DFT results

formula  space group  theory  computed minimum direct energy gap [eV]
spinel MgRh₂O₄  No. 227  HSE06  3.10